{"compound": "orthorhombic In7Sn5", "space_group": "Pmm2", "system": "Cd at the Sn position (next to 6 In and 6 Sn), 1 out of 15", "method": "r2SCAN", "substitution energy E_sub [eV]": -0.17}
{"compound": "hexagonal Na2Se4TaV(11-20) surface", "space_group": "P-6m2", "system": "8.6 Å slab", "method": "PBEsol", "remark": "doubtful", "largest atomic spin magnetic moment [Bohr magnetons]": 0.951}
{"compound": "cubic Ag3AsSe4", "space_group": "P-43m", "system": "Si at the As position, 1 out of 4", "method": "MS-PBEl", "density of states N(E) averaged over approximately EF ± 0.4 eV [states/eV per atom]": 0.425}
{"compound": "tetragonal As3Ca4La2O2", "space_group": "I4/mmm", "system": "neutral H interstitial, relative to the pure elements, supercell of 44 atoms", "method": "vdW-DF-C09", "remark": "doubtful: it includes the strain energy of another functional's geometry", "formation energy [eV]": -0.84}
{"compound": "CdSe", "space_group": "P42/mnm", "method": "HSE06", "D_calc [g/cc]": 5.205, "avg. NN distance rNN [angstrom]": 2.635, "length of lattice vector a [angstrom]": 7.477, "unit-cell parameter c [angstrom]": 4.369, "average distance between Cd and its 4 nearest neighbours [angstrom]": 2.666, "measured": "CdSe (P63mc): density = 5.74 g/cm³ (300 K)"}
{"compound": "hexagonal AlN3Ti4", "space_group": "P6_3/mmc", "system": "Mn at the Ti position (3-fold site), doped with 12.5% manganese", "method": "r2SCAN", "remark": "doubtful: the cell isn't fully relaxed", "total spin moment per cell [Bohr magnetons]": 2.98, "largest atomic spin magnetic moment [Bohr magnetons]": 3.085}
{"compound": "hexagonal AsAuC2Ti4", "space_group": "P-6m2", "system": "Cu at the Au position, 1 out of 4", "method": "PBEsol", "density of states N(E) averaged over approximately EF ± 0.4 eV [states/eV per atom]": 0.632}
{"compound": "Heusler TiCo2Al", "space_group": "Fm-3m", "system": "Ta substituting for Co, 12.5% Ta", "method": "r2SCAN", "density of states N(E) averaged over approximately EF ± 0.4 eV [states/eV per atom]": 0.442, "electron spin polarization in an energy window around EF [%]": 31.83, "largest atomic spin magnetic moment [Bohr magnetons]": 1.132}
{"compound": "rhombohedral BiC2Sc4", "space_group": "R-3m", "system": "Pb at the Bi position, 1 out of 4", "method": "r2SCAN", "substitution energy E_sub [eV]": 0.01}
{"compound": "rhombohedral I2OTh", "space_group": "R3m", "system": "La at the Th position, 1 out of 7", "method": "HSE06+D3(BJ)", "computed occupied-unoccupied gap [eV]": 0.000}
{"compound": "triclinic Cl2K", "space_group": "P-1", "method": "GW (G₀W₀@r²SCAN)", "computed energy band gap [eV]": 5.43}
{"compound": "tetragonal Co2Ga3Ni", "space_group": "P4/mmm", "method": "HSE06", "remark": "doubtful: it includes the strain energy of another functional's geometry", "heat of formation [eV per atom]": -0.18}